SrF2 in its bulk form [Fm-3m], etch reaction SrF2(s) + C2H6(g) → SrF(C2H5)(g) + HF(g)
functional: ωB97M-V//r2SCAN+rVV10
remark: only r2SCAN+rVV10 has a lab check's verdict
overall reaction energy per atom removed: 7.51 eV

gaseous RuF(CO)4, name: tetracarbonylfluororuthenium
functional: ωB97M-V//ωB97X-D3(BJ)
Ru 4d weight in the hole orbital created by vertical ionization: 45 %
C 2p weight in the hole orbital created by vertical ionization: 20 %
C 2s weight in the hole orbital created by vertical ionization: 14 %
O 2p weight in the hole orbital created by vertical ionization: 9 %
F 2p weight in the hole orbital created by vertical ionization: 5 %
fraction of the vertically ionized orbital outside the occupied free-atom shells: 5 %

InGaZnO4 with an amorphous structure, In atom (neighbours O at 2.09, 2.11, 2.11, 2.20 and 2.39 Å; nearest metal Zn at 3.28 Å; 2.47 Å from the defect) at an O vacancy holding one H (charge 0; as H on metal; the missing O was bonded to 3 In and 1 Ga; nearest metals Ga at 1.7 Å, In at 2.0 Å, In at 2.3 Å, In at 2.5 Å and Ga at 3.4 Å)
functional: HSE06 on r2SCAN geometries
remark: not checked against measurements; a learned potential made the glass; this method's Ga and In couplings were 30 to 70% too small in two measured radicals; the isotropic part lacks core polarization; this form is never the stable one in HSE06
isotropic hyperfine interaction with the indium-115 nucleus: 179 MHz
A_min(¹¹⁵In) (hyperfine principal value of smallest magnitude): 176 MHz
¹¹⁵In hyperfine coupling tensor principal component (intermediate in magnitude): 176 MHz
largest-magnitude principal value of the ¹¹⁵In hyperfine tensor: 184 MHz

wurtzite GaN [P63mc], interstitial Al, in the lowest form on its migration path
functional: GGA-PBEsol
remark: not checked against measurements
lowest eigenvalue of the elastic dipole tensor in charge state +3, with the Fermi level at the VBM (positive for lattice expansion): 8.4 eV
P2 (principal elastic dipole components ordered P1 ≤ P2 ≤ P3, positive = expansive), q = +3, EF = E_VBM: 19.2 eV
elastic dipole tensor, max. principal value (q = +3, EF at VBM, > 0 for expansion): 19.2 eV

quartz (SiO2) [P3221], Ir atom occupying a Si lattice site, charge +2, spin 1/2, about C2 symmetry, nucleus: Si with 4 O at 1.58 to 1.74 Å, 3.23 Å from the atom with the most spin, mean of 2 alike
functional: HSE
atomic spin population (Voronoi partitioning): 0.000 electrons
atomic p spin population ρp (PAW sphere): -0.001 electrons

Nb_W with an adjacent S vacancy in freestanding single-layer 2H-WS2
functional: dielectric-dependent range-separated hybrid r2SCAN
remark: such values missed their lab check
(0/-) charge transition level above the VBM: 0.98 eV
(0/-) charge transition level below the CBM: 1.95 eV
ε(0/-1) − E_vac: -5.46 eV

In-doped wurtzite GaN with In on 33.3% of cation sites, (0001) film at -1% biaxial strain, one quasi-random Ga32In16N48 cell, lowest unconstrained path found for polarization reversal in 48 formula units
functional: r2SCAN+rVV10
remark: not checked against measurements
polarization reversal barrier: 117.2 meV per formula unit

elementary step MoOI3* + * → MoI3* + O* on Mo(110)
functional: RPBE//rev-vdW-DF2
remark: this method puts whole depositions too far uphill; a bond is so stretched that an adsorbate may be little more than its pieces
ΔrE for separately adsorbed species: -0.52 eV

F-containing a-HfO2 after O → 2 F exchange at 5.0 O/nm² (rearranged structure), 1.20 nm² cell
functional: r2SCAN+rVV10
remark: a rebuilt layer, which a real surface needn't reach; one patch of a glass that a learned potential made
broken back-bond count per simulation cell: 1

CoSi2(111) without adsorbates, its outer trilayer consisting of one Co plane between two Si planes, Cl atom (bonded to Si and Co of the surface) of reacted Si2Cl6 (split into Cl5Si2 (on Co) and Cl (on Co and Si)), coverage 0.91 per nm²
functional: r2SCAN on r2SCAN+rVV10 geometries
remark: other products may be lower
initial-state Bader charge of Cl (no core hole): -0.65 e
Bader charge on Cl in the core-hole state, including the charge of the hole: -0.09 e
increase in the adsorbate's Bader electron population with the core hole (an overestimate of the charge transfer): 0.50

gas-phase dissociative electron attachment e⁻ + TiMeCl → TiMe⁻ + Cl
functional: ωB97M-V//ωB97X-D3(BJ)
remark: not checked against measurements
0 K thermochemical threshold energy: 4.23 eV

the gas-phase dissociation Si(iBu)Cl2 → Si(iBu)Cl + Cl
functional: r2SCAN-D4//ωB97X-D3(BJ)
remark: not checked against measurements
0 K bond dissociation energy: 3.72 eV

the gas-phase dissociation ZrMeCl2⁻ → ZrMeCl⁻ + Cl
functional: ωB97M-V//ωB97X-D3(BJ)
remark: not checked against measurements; a ground state's spin is unsure
0 K dissociation energy: 5.40 eV

perovskite (CaTiO3)_8 containing 1 Ti-site Al and 1 O-site F, lowest arrangement found, stress-free, space group P1, pseudocubic axes a ≤ b ≤ c, single domain at 0 K and fixed strain
functional: LDA
remark: the same calculation in r2SCAN+rVV10 missed its lab check; the cell is polar, so this may be a frozen ferroelectric's response; r2SCAN+rVV10 overestimates undoped CaTiO3's permittivity
average static dielectric constant: 107
static dielectric constant along a: 79.8
static permittivity in the b direction: 105
static dielectric constant along c: 136

amorphous In-Ga-Zn oxide (In:Ga:Zn = 2:1:2), In atom (bonded to 6 O at 2.16 to 2.29 Å), defect-free, quenched sample 3
functional: r2SCAN with semicore states
remark: such values missed their lab check, which had only other elements; a learned potential made the glass
¹¹⁵In quadrupolar coupling constant C_Q: 150 MHz

Cu(110) with one Cu atom 2.5 Å below the surface replaced by Mg
functional: r2SCAN+rVV10 on rescaled rev-vdW-DF2 geometries
remark: the same calculation in rev-vdW-DF2 missed its lab check on pure metals
Mg_Cu defect formation energy with chemical potentials from solid Mg and solid Cu: -0.02 eV
ΔE_seg (this site minus the equivalent site at 3.7 Å depth): -0.11 eV

bare Ru(0001), reaction [C2H5O]* + Ru(PhEt)(Et-chd) → [C2H5O]Ru(PhEt)* + Et-chd (Ru(PhEt)(Et-chd) = (1-ethyl-1,4-cyclohexadiene)(ethylbenzene)ruthenium) at a full inhibitor layer of ethanol (bound by EtOH → C2H5O* + ½ H2; 5.7 per nm²), 1.57 nm² cell, gas at 10 Pa
functional: transition-state theory on optB88-vdW//r2SCAN+rVV10
remark: not checked against measurements; from a constrained structure, not a true saddle; the products lie above the transition state; with estimated vibrations
log10 of the net rate per site in s⁻¹ at 150 °C, ignoring competing reactions: -29.3
log10 of the net rate per site in s⁻¹ at 250 °C, ignoring competing reactions: -23.7
log10 of the net rate per site in s⁻¹ at 350 °C, ignoring competing reactions: -19.9

*SiClI3 → *SiClI2 + *I on the Ni/Si-terminated NiSi(111) facet
functional: harmonic transition-state theory on r2SCAN+rVV10//rev-vdW-DF2
remark: the same calculation in rev-vdW-DF2 missed its lab check on barriers; the saddle is mainly another motion than the bond's breaking
log10 k_fwd (s⁻¹) at 200 °C: 11.2
log10 k_fwd (s⁻¹) at 300 °C: 11.6
log10 k_fwd (s⁻¹) at 400 °C: 11.8
log10 of the reverse rate coefficient in s⁻¹ per surface site at 300 °C, for unit coverages of the reacting species: -6.2
log10 of the reactive sticking coefficient at 300 °C: -0.1

180° domain wall on the (010) plane of Pca2_1 ZrO2, with the tetragonal pattern kept and the polar layers in register
functional: HSE06 on r2SCAN+rVV10 geometries
remark: not checked against measurements
domain wall formation energy (DWE): 284.4 mJ/m²
barrier per unit wall area for the whole wall to advance one step, oxygen through the cation plane: 496.7 mJ/m²

isolated Ti atom on defective free-standing ML 1H-WS2 (one V_S, upper S sublayer), where it lands from above
functional: r2SCAN+rVV10
Bader charge on the Ti atom: 1.16 e
atomic moment of titanium by Hirshfeld analysis: 0.00 μB
net spin moment: 0 μB
closest Ti–W distance: 2.62 Å

SiH2(OH)-GeH3 + H2O2 reaction in water (Si–Ge bond oxidation, cluster model of SiGe), 3 further explicit waters, etchant at 1 mol/L, multistep oxidation
functional: ωB97M-V/C-PCM//B3LYP-D4
remark: this method missed its lab check; in ωB97M-V/SMD it lies below a neighboring minimum, so is no barrier from that side
free energy of TS1 with respect to the isolated reactants at 25 °C (Si–O formation with 2 H transfers): 85.9 kJ/mol
relative Gibbs energy of TS2 (2 H transfers, 25 °C, separated reactants = 0): 83.2 kJ/mol

Si(100)-(2×1), with one OH and one H on each dimer, and every OH on the same side of the row, etch step (*Si)2(*SiH)Si(OH) + HF(g) + HF(g) → (*Si)(*SiH)SiF(OH) + *SiH + HF(g) (HF breaking the Si-Si back bond, with a second HF as the proton's relay), 1.18 nm² cell
functional: ωB97M-V//r2SCAN+rVV10 with a CCSD(T) cluster correction
remark: r2SCAN+rVV10 missed its lab check on barriers
intrinsic barrier from the adsorbed state: 1.91 eV
transition state energy with respect to the separated reactants: 0.64 eV
reverse barrier from the adsorbed products: 1.79 eV

elementary step Ir(CH2CHCH2)2* + * → Ir(CH2CHCH2)(CH2CCH2)* + H* on Ir(211)
functional: optB88-vdW//rev-vdW-DF2
remark: this method puts whole depositions too far uphill
ΔrE for separately adsorbed species: -0.27 eV

A-type La2O3, Pd interstitial
functional: r2SCAN with HSE06 band edges
remark: a lower state may be missing
E_ZPL (hole capture, initial charge 0): 2.67 eV
Franck-Condon shift dFC for capture of a hole by a center of charge 0: 1.59 eV
PL band width W(300 K) for hole capture by the 0 state: 0.70 eV